DFT results

Crystal & Space group & System & Functional & Remark & Result \\
\hline
substrate-free Hf0.5Zr0.5O2 film 6 cation layers thick, cut parallel to the (110) plane of the tetragonal P42/nmc crystal & - & indexed on a 3.6 × 3.6 × 5.2 Å cell, Hf and Zr in alternate planes, 1×2 cell, bare, held to its symmetry & HSE06 on r2SCAN+rVV10 geometries & not checked against measurements & energy of the parent bulk crystal relative to the bulk monoclinic (P21/c) phase 124.8 meV per cation \\
HfO2:Sc (6.25 cat%) in the monoclinic P21/c phase with compensating V_O on 1.56% of sites & - & clamped to the polar phase's (111) plane at 0% biaxial strain, in its own lowest orientation, one quasi-random Hf30Sc2O63 cell & r2SCAN+rVV10 & the monoclinic phase is strongly distorted & cell volume divided by the number of cation sites 34.86 Å³; σ∥ (mean in-plane stress, tensile positive) 3.1 GPa \\
PF3 on CO/Ru(0001) at a precoverage of 5.7 CO/nm² & - & 1.59 nm² cell & rev-vdW-DF2 & - & total net Bader charge summed over the adsorbate atoms -0.02 e; adsorption-induced work function change 0.06 eV; highest unscaled harmonic adsorbate frequency ω_max 831 cm^-1 \\
gas-phase dissociative ionization e⁻ + Ga(EtCp) → Ga + EtCp⁺ + 2 e⁻ & - & - & PBE0-D3(BJ)//ωB97X-D3(BJ) & not checked against measurements; a ground state's spin is unsure & 0 K thermochemical threshold energy 11.31 eV \\
splitting of the silicon–bromine bond of Si(SiH3)3–Br (a cluster mimicking silicon etched with a halogen) by solvent water with assistance from H3PO4 & - & 3 further explicit waters, etchant at 1 mol/L, associative path & PBE0-D3(BJ)/SMD//B3LYP-D4 & this method missed its lab check; rough, as its top isn't a saddle & maximum Gibbs energy rise from the reactants or any minimum to a later transition state at 25 °C 41.8 kJ/mol; log10 of the pseudo-first-order Eyring rate constant per bond in s⁻¹ at 25 °C and 1 mol/L etchant 5.5 \\
thermal ALD of Ir on Ir(111) from Ir(CH2CHCHCH2)Cp, then NH3 & - & doses: 10 Pa for 2 s then 100 Pa for 10 s, with 5 s purges & a mean-field microkinetic model on r2SCAN+rVV10//rev-vdW-DF2 (worse than guessing on published processes) & this model missed its lab check; the model has no sink for the precursor's carbon, so any that stays limits growth; no growth of Ir, with solid C favoured; that may be false, as this functional puts deposition too far uphill; not yet steady & net GPC (Ir, 400 °C) 0.0063 atoms/nm² \\
otherwise H-terminated Si(001)-(2×1) & - & reaction CH3* + H* → CH4(g) (recombinative desorption) at neighbouring atoms of two dimers in one row (Si-CH3 and Si-H), 2.36 nm² cell & transition-state theory on ωB97M-V//r2SCAN+rVV10 & r2SCAN+rVV10 missed its lab check on barriers; a state with two lone dangling bonds may have a lower, spin-polarized form & log10 of k in 1/s for the activated step at a temperature of 400 °C -11.9; log10 of k in 1/s for the activated step at a temperature of 600 °C -6.1; log10 of k in 1/s for the activated step at a temperature of 800 °C -2.5; log10 of k in 1/s for the activated step at a temperature of 1000 °C 0.0 \\
CHCHCHCC adspecies on the Al termination of RuAl(100) & - & - & rev-vdW-DF2 & this method missed its lab check & formation energy with CH4(g) and H2(g) as reference states 6.85 eV \\
a shorted capacitor of wurtzite AlN (0001) between Co-ended CoAl(001) electrodes & - & 8 cation planes thick, CsCl-type CoAl strained to fit the film, abrupt single-domain model & PBEsol on r2SCAN+rVV10 geometries & the same calculation in r2SCAN+rVV10 missed its lab check; includes any change in the interface's bonding & ΔφBn on switching P from pointing toward the electrode to pointing away from it 0.52 eV \\
AlN & P63mc & wurtzite structure, in tension along [10-10], other stresses relaxed & DFT-r2SCAN & - & length of the most stretched Al–N bond at 0% tensile strain 1.887 angstrom; length of the most stretched Al–N bond at 1% tensile strain 1.894 angstrom; length of the most stretched Al–N bond at 2.5% tensile strain 1.906 angstrom; length of the most stretched Al–N bond at 5% tensile strain 1.929 angstrom; length of the most stretched Al–N bond at 7.5% tensile strain 1.954 angstrom; length of the most stretched Al–N bond at 10% tensile strain 1.982 angstrom \\
gallium arsenide & - & zirconium incorporated on the gallium sublattice, charge +1, no free-carrier scattering, 1e20 defects/cm³ & HSE06 (partly with r2SCAN force constants) + T-matrix and Boltzmann transport & the same calculation in r2SCAN missed its lab check on dopants that give free carriers; the defect's scattering is probably a little low; from a small supercell, whose images affect the defect strongly & relative decrease in lattice thermal conductivity κL at room temperature 45 %; extra thermal resistivity at room temperature 18 m K/kW \\
MoOBr4* on Mo(110) & - & - & optB88-vdW//rev-vdW-DF2 & the same calculation in rev-vdW-DF2 missed its lab check; some starts fell apart, so it may be short-lived & adsorption energy ΔE_ads (exothermic negative) -6.45 eV; formation energy (reference phases: Mo(s), HBr(g), H2O(g), H2(g)) -7.86 eV \\
β-Si3N4 (0001) with surface densities of 6.0 nm⁻² for NH2 and 6.0 nm⁻² for NH & - & Cl atom (bonded to Zr) of intact adsorbed ZrCl4, coverage 0.67 per nm² & r2SCAN ΔSCF on r2SCAN+rVV10 geometries & its lab check passed, but had no case like this; less sure, as electrons probably drifted into a level that the hole pulls down & EB(Cl 2p3/2) (adsorbate-free surface E_vac = 0, calibrated to one experimental line) 202.89 eV \\
low quartz (silica) & - & carbon incorporated on the silicon sublattice complexed with a missing oxygen atom, charge +1, spin 1/2, about C1 symmetry, nucleus: C with 3 O at 1.27 to 1.28 Å, part of the defect, 3.67 Å from the atom with the most spin & r2SCAN on HSE06 geometries & this charge is never the stable one; in a test radical the isotropic part was over 25% off the all-electron value & isotropic HFCC for ¹³C -0.57 MHz; ¹³C anisotropic hyperfine parameter b (A∥ = a + 2b) 0.64 MHz \\
R-type (parallel) bilayer InSe with the stacking sequence AbbA BccB & - & at -4% biaxial strain, sites lettered from the bottom, anions in capitals & HSE06-D3(BJ) on r2SCAN+rVV10 geometries & not checked against measurements & electrostatic potential of the top vacuum region relative to the bottom one -8.2 mV \\
rhombohedral HgIn & R-3m & r2SCAN structure & LAK & - & average carrier speed at the Fermi level 14.5 ×10⁵ m/s \\
single Sn atom on free-standing graphene with a six-atom vacancy (one ring removed) whose 6 edge atoms are substituted by N & - & where it lands & r2SCAN+rVV10 & this method missed its lab check & distance of the atom from the monolayer mid-plane 0.00 angstrom \\
CH3NHCH adsorbed on Cu(111) & - & - & RPBE//rev-vdW-DF2 & the same calculation in rev-vdW-DF2 missed its lab check & formation energy E_f with respect to gaseous CH4, NH3 and H2 3.65 eV \\
gaseous [LiF]2 & - & name: lithium fluoride dimer & ωB97M-V//ωB97X-D3(BJ) & - & energy of the optimised cation relative to the vertically ionised molecule -1.64 eV \\
AlMe2Cl adsorbed on bare rutile TiO2(110) & - & coverage 0.87 per nm², intact & RPBE-D3//r2SCAN+rVV10 & not checked against measurements; depends on the slab's thickness & adsorption energy referenced to ½ [Me2AlCl]2 -1.16 eV \\
low-density amorphous structure of InGaZnO4 at 5.53 grams per cubic centimetre & - & In atom (neighbours O at 2.14, 2.16, 2.20, 2.25 and 2.45 Å; H at 1.80 Å; nearest metal Ga at 3.10 Å; 1.8 Å from the defect) at an O vacancy holding one H (charge -1; as H on metal; the missing O was bonded to 2 In and 1 Zn; nearest metals In at 2.0 Å, In at 2.1 Å, Zn at 2.7 Å, Zn at 3.5 Å and In at 3.6 Å) & DFT-r2SCAN & such values missed their lab check, which had only other elements; a learned potential made the glass; it may ionize in a larger cell; metals trap two of the electrons, and in HSE06 such forms are almost never as stable as charge +1 & nuclear quadrupole interaction constant C_Q(¹¹⁵In) -237 MHz; quadrupole asymmetry parameter η 0.58 \\
gas-phase dissociative ionization e⁻ + SnF4(SMe2) → SnF4⁺ + Me2S + 2 e⁻ & - & - & B2GP-PLYP-D3(BJ)//ωB97X-D3(BJ) & not checked against measurements & 0 K thermochemical threshold energy 15.27 eV \\
CHCCHCHCHC adsorbate on Ru/Si-terminated RuSi(110) in the CsCl structure & - & - & r2SCAN+rVV10//rev-vdW-DF2 & the same calculation in rev-vdW-DF2 missed its lab check & formation energy with CH4(g) and H2(g) as reference states 8.46 eV \\
ferroelectric orthorhombic hafnium oxide & - & carbon incorporated on the oxygen sublattice, in its lowest form at each charge & DFT-HSE06 & the supercell may bias an open shell's anisotropy; it may have changed its form; not checked against measurements & change in defect formation energy at -2% biaxial strain in the (001) plane for charge state -1, with the Fermi level at the VBM 181 meV \\
AbbA BcA-stacked parallel PtSe2-on-GaSe heterobilayer & - & sites lettered from the bottom, anions in capitals, strained to a common lattice & optB86b-vdW & not checked against measurements; sensitive to the choice of valence shells & interlayer spacing d (between the facing atomic planes) 3.051 angstrom \\
bare Co(0001) surface & - & ordered monolayer of the amine C6H7N (R-NH2 → RNH2*, R = phenyl), 4.76 molecules per nm², 2 per cell & rev-vdW-DF2 & this kind of calculation missed its lab check; such tilts were far too large & average tilt of the tails away from the perpendicular to the surface 29 deg \\
non-crystalline Al2O3 layer over a non-crystalline InGaZn4O7 underlayer & - & mean line of the regular O atoms inside the amorphous InGaZn4O7 in a stack & r2SCAN ΔSCF on HSE06 geometries & one small model of the interface & EB(O 1s) with respect to the VBM of a-InGaZn4O7, calibrated with a single experimental peak 528.76 eV \\
amorphous Al2O3 with 7.2 OH per nm² & - & reaction [C2H5O]* + Mo(cht)(CO)3 → [C2H5O]Mo(cht)(CO)2* + CO (Mo(cht)(CO)3 = tricarbonyl(cycloheptatriene)molybdenum) at a full inhibitor layer of ethanol (bound by EtOH + OH* → C2H5O* + H2O; 5.4 per nm²), 1.11 nm² cell & optB88-vdW//r2SCAN+rVV10 & not checked against measurements; one patch of a glass that a learned potential made; the slab has a lower form & final-state energy with products adsorbed, relative to reactants at infinite separation 1.06 eV \\
zb-GaN:Gd with Gd on 25% of cation sites & - & stress-free, one quasi-random Ga36Gd12N48 cell & DFT (LDA) & not checked against measurements & total energy relative to the wurtzite structure 69.3 meV per formula unit \\
tetragonal lead titanate & P4mm & molybdenum incorporated on the titanium sublattice & DFT-r2SCAN & - & nearest-neighbour Mo–O distance, charge state +1 1.73 angstrom; off-center displacement of Mo (charge state +1) 0.08 angstrom; nearest-neighbour Mo–O distance, charge state 0 1.85 angstrom; off-center displacement of Mo (charge state 0) 0.19 angstrom \\
SiHMe3 adsorbed on a free monolayer of MoS2 & - & coverage 0.72 per nm², intact & r2SCAN+rVV10 & not checked against measurements & adsorbate binding energy Eb (more negative = stronger binding) -0.32 eV \\
W(CO)6 adsorbed on W(110) & - & - & optB88-vdW//rev-vdW-DF2 & the same calculation in rev-vdW-DF2 missed its lab check & adsorption energy ΔE_ads (exothermic negative) -0.50 eV; formation energy (reference phases: W(s), CH4(g), H2O(g), H2(g)) 10.33 eV \\